First-principles data

GLLB-SC predicts that CdZn₃S₃Se [No. 8] has an electron effective mass of 0.18 m_e.

LAK gives a neutral vacancy on the O sublattice (site 2 of 5) in TaPb₂AlO₆ [No. 25] (supercell size: 40 atoms, reference: pure elements) (remark: doubtful: it includes the strain energy of another functional's geometry) a ΔEf of 5.78 eV.

DFT (PBE) predicts that the (110) face of Ni₄Mo [No. 87] (film thickness 8.1 Å) has an avg. NN distance rNN of 2.472 angstrom, a z_max − z_min of the slab's atomic positions of 7.046 angstrom and a shortest interatomic distance of 2.456 angstrom.

PBE+D3(BJ) gives Pb substituting for Bi in BiSbBr₆ [No. 146] (site fraction 1/4) (remark: doubtful: the moment doesn't fit the electron count, so bands are partly filled on this k-mesh) a total magnetization of the cell of 0.733 Bohr magnetons and a maximum local spin moment of 0.033 Bohr magnetons.

r²SCAN+D4 predicts that the (100) face of Al₂InSb₃ [No. 119] (film thickness 4.4 Å) has a conduction band minimum below the vacuum level of 3.68 eV.

MACE-MPA-0 (machine-learned potential) predicts that CdMgSe₂O₈ [No. 12] has a ΔHf of -1.31 eV/atom.

PET-MAD-S 1.6 (machine-learned potential) predicts that Zn₄CdSTe₄ [No. 44] has a bulk modulus B0 of 48 GPa.

DFT (PBE) predicts that the (010) face of Cu₂Pt [No. 71] (film thickness 9.2 Å) has an avg. NN distance rNN of 2.593 angstrom, a z_max − z_min of the slab's atomic positions of 7.355 angstrom and a shortest interatomic distance of 2.569 angstrom.

HSE06@PBE gives a 2D slab of Si₃GeC₂O₄ [No. 5] (1L) a calculated lowest direct band-gap energy E_dir of 3.653 eV.

HSE06@PBE gives a 2D slab of CdI2-type MgI₂ (1L) a calculated band gap of 4.61 eV.

r2SCAN meta-GGA predicts that a slab cut parallel to the (001) plane of WSi₂ (~12 Å thick) has a workfunction of 4.60 eV.

DFT (PBE) gives the (001) face of B20 MnGe (film thickness 4.8 Å) an avg. NN distance rNN of 2.453 angstrom, a z_max − z_min of the slab's atomic positions of 3.108 angstrom and a shortest interatomic distance of 2.453 angstrom.

DFT (PBEsol) predicts that Gd2O3 [R-3c] has a length of lattice vector a of 5.865 angstrom, a cell length c of 15.08 angstrom, a density of 8.038 g/cm3, an avg. NN distance rNN of 2.265 angstrom and a shortest interatomic distance of 2.265 angstrom. As measured, Gd2O3 (Ia-3) has a density of 7630 kg/m³.

r2SCAN meta-GGA predicts that the (100) face of VTiO₄ [No. 113] (film thickness 6.8 Å) has a magnetization M of 0.17 Bohr magnetons per atom.

DFT (PBEsol) predicts that VSiC₂ [No. 156] has a length of lattice vector a of 3.111 angstrom, a cell length c of 10.35 angstrom, a density of 3.944 g/cm3, an avg. NN distance rNN of 1.900 angstrom and a shortest interatomic distance of 1.885 angstrom.

DFT (PBEsol) predicts that Al₂GaP₂As [No. 44] has a directional harmonic mean hole mass ⟨1/mh*⟩⁻¹ of 0.266 m_e.

DFT (PBE) predicts that the (010) surface of In2AlPAs2 [Cm] (8.4 Å film) has an E_surf of 0.55 J/m^2.

DFT (PBEsol) gives the (100) face of Ti₂LaKO₆ [No. 121] (film thickness 11.1 Å) a conduction band minimum below the vacuum level of 3.70 eV.

r2SCAN meta-GGA gives TiVNbHfO₈ [No. 47] (remark: doubtful: it includes the strain energy of another functional's geometry) a ΔHf of -3.12 eV/atom.

DFT (PBE) predicts that the (010) surface of monoclinic LiYO2 [P21/c] (6.1 Å film) has an ionization potential (IP) of 4.61 eV.

MS2 predicts that the (100) face of tetragonal HfO₂ (film thickness 3.5 Å) has an ionization potential (IP) of 6.09 eV.

revTPSS predicts that a 2D slab of β-InSe [No. 194] (layer count 2) has an ionization potential (IP) of 5.75 eV.

DFT (PBE) predicts that the (100) surface of TiPdSi2 [Pmn21] (7.8 Å film) has an E_surf of 1.13 J/m^2.

PET-OMat-S (machine-learned potential) predicts that AlCoTi₄N₂ [No. 187] has a G_VRH of 86.48 GPa, a Hill-averaged Young's modulus of 220.6 GPa, an elastic stiffness c11 of 295.5 GPa, an elastic stiffness c12 of 90.27 GPa, an elastic stiffness c13 of 104.2 GPa and an elastic stiffness c33 of 286.3 GPa.

DFT (PBEsol) predicts that the (100) face of ZnHgCdTe₃ [No. 44] (film thickness 6.7 Å) has an avg. NN distance rNN of 2.698 angstrom, a z_max − z_min of the slab's atomic positions of 5.039 angstrom and a shortest interatomic distance of 2.594 angstrom.

DFT-LDA predicts that Zn substituting for Li in MnLiAs [No. 129] (site fraction 1/8) has a total magnetization of the cell of 0.000 Bohr magnetons and a maximum local spin moment of 3.486 Bohr magnetons.

DFT (PBE) gives Se substituting for N (3-fold site) in V2SiN2S2 [P-6m2] (under -2.4% of biaxial strain in the (0001) plane (on the ordered crystal's own axes), 1 in 8) a length of lattice vector a of 2.948 angstrom, a cell length c of 10.84 angstrom, an avg. dopant–NN distance (3 neighbors) of 2.127 angstrom and a ΔV_atom/V_atom of 3.618 %.

HSE06@PBE gives a 2D slab of SnGeSeTe [No. 26] (layer count 2) a calculated band gap of 1.12 eV.

DFT (PBEsol) gives Pb₂SrF₆ [No. 164] (remark: doubtful) an atomic volume of 16.7 Å^3/atom.

DFT (PBEsol) gives MoWN [No. 74] a density of states within about 0.2 eV of the Fermi energy of 0.501 states/eV per atom.

vdW-DF-cx gives a 2D slab of Pb₂CdBr₆ an ionization potential (IP) of 6.72 eV.

DFT (PBE) gives the (110) face of AlPdLi₂ [No. 216] (film thickness 6.5 Å) an E_surf of 0.99 J/m^2.